Simulation summary

According to PBE+rVV10L, LaPbAlNbO6 in F-43m has a density of states within about 0.2 eV of the Fermi level of 0.528 states/eV per atom.
According to WC, B27 SiTi (under uniaxial strain of +1.5% in the [001] direction) has a density of states within about 0.2 eV of the Fermi level of 0.330 states/eV per atom.
According to PBE+D3(BJ), 1T-PtSe2 in P-3m1 has a density of states within about 0.2 eV of the Fermi level of 0.244 states/eV per atom, a mean Fermi velocity of 4.754 10⁵ m/s, a shear modulus (Hill average) of 44.19 GPa, a Young's modulus (Hill average) of 109.7 GPa, an elastic constant C11 of 192.9 GPa and an elastic constant C12 of 61.33 GPa.
According to WC, Rh in Fm-3m (under 5 GPa pressure) has a density of states within about 0.2 eV of the Fermi level of 1.271 states/eV per atom and a mean Fermi velocity of 6.249 10⁵ m/s.
At the rSCAN level, Ag in R-3m (under uniaxial strain of +3% in the [1-100] direction) shows a density of states within about 0.2 eV of the Fermi level of 0.269 states/eV per atom and a mean Fermi velocity of 13.89 10⁵ m/s.
At the PBEsol level, Ag2CuSn in P-6m2 (remark: doubtful) shows a density of states within about 0.2 eV of the Fermi level of 0.333 states/eV per atom.
According to PBEsol, β-tin Si has a density of states within about 0.2 eV of the Fermi level of 0.358 states/eV per atom and a mean Fermi velocity of 12.49 10⁵ m/s.
According to PBE, ClF2Mn2N in Pmmm (remark: not the ground state) has a density of states within about 0.2 eV of the Fermi level of 0.469 states/eV per atom, a spin polarisation near the Fermi level of 72.32 % and a largest spin moment on one atom of 3.500 μB.
At the r²SCAN level, ClCuMgP in Pmm2 (under 6 GPa pressure) shows a density of states within about 0.2 eV of the Fermi level of 0.195 states/eV per atom and a mean Fermi velocity of 5.295 10⁵ m/s.
At the r²SCAN level, 1T-Se2Ti in P-3m1 ((0001) in-plane biaxial strain of +1%) shows a density of states within about 0.2 eV of the Fermi level of 0.226 states/eV per atom and a mean Fermi velocity of 3.698 10⁵ m/s.
At the PBE level, MoMn in Pm-3m shows a density of states within about 0.2 eV of the Fermi level of 1.500 states/eV per atom, a mean Fermi velocity of 3.311 10⁵ m/s and an energy relative to the Cmmm structure of 33.01 meV/atom.
According to PBE, S2Se4Ti2V in P3m1 has a density of states within about 0.2 eV of the Fermi level of 0.341 states/eV per atom, a spin polarisation near the Fermi level of 33.51 % and a largest spin moment on one atom of 1.384 μB.